crystal; symmetry; case; functional; remark; surface energy [J/m2]
Ba₃Ti₃O₆(BO₃)₂(21̄1̄1) surface; P31m, #157; -; r2SCAN; -; 1.15
Rb₆PdGe₄Cl₂₄(001) surface; C2/m, #12; -; r2SCAN+rVV10; -; 0.09
NiCr₂GeO₆(011̄2) surface; R3, #146; -; r2SCAN+U; may be polar; 1.70
Fe₈Co₇Ni intermetallic; Pm3̄m, #221; (211)-oriented surface; r2SCAN; -; 2.80
calcium tantalum nitride (Ca₆Ta₇N₁₄); P1̄, #2; (2̄31)-oriented surface; r2SCAN; -; 0.96
In3SbSe2; I4/mmm; (211) surface; r2SCAN+rVV10; -; 0.52
anti-bixbyite tricalcium dinitride(332) surface; -; -; r2SCAN; may be polar; 0.89
Sc4Ti3O12; P-1; (112) surface; r2SCAN; -; 0.91
AgBS₂(211) surface; I4̄2d, #122; -; r2SCAN; -; 0.33
Tm₃Mg₁₁ intermetallic; Immm, #71; (031)-oriented surface; r2SCAN; -; 0.88
titanium niobium oxide (Ti₂Nb₂O₉); Pmmn, #59; (110)-oriented surface; r2SCAN; -; 0.65
aluminum hafnium sulfide (Al₂HfS₄); P3m1, #156; (101̄6)-oriented surface; r2SCAN+rVV10; may be polar; 0.72
Ta10Ga5GeC2; P1; (010) surface; r2SCAN; -; 1.72
AgHg₂GaSCl₃(001) surface; P1̄, #2; -; r2SCAN; -; 0.08
Al6WO12; R-3; (0001) surface; r2SCAN; -; 1.51
WMoSe4; P-6m2; (11-28) surface; r2SCAN+rVV10; -; 1.06
Ba₂Sr₂AsPH₂(101̄) surface; P2₁/m, #11; -; r2SCAN+rVV10; -; 0.60
Zr3Os4Al; R-3m; (10-11) surface; r2SCAN; -; 2.74
Zn3HfTi2N6; P3m1; (11-20) surface; PBEsol; -; 1.50
silver magnesium telluride (Ag₂MgTe₂); P3̄m1, #164; (112̄1)-oriented surface; r2SCAN+rVV10; perhaps lowered by a distortion; 0.52
technetium(III) iodide(010) surface; Pmmn, #59; -; r2SCAN+rVV10; -; 0.14
SiPF₇(001) surface; P1, #1; -; r2SCAN+rVV10; -; 0.11
Cs₂GeCl₂F₂(110) surface; Fmm2, #42; -; r2SCAN+rVV10; -; 0.23
calcium copper phosphide (CaCuP); P6₃/mmc, #194; (0001)-oriented surface; r2SCAN+rVV10; -; 1.39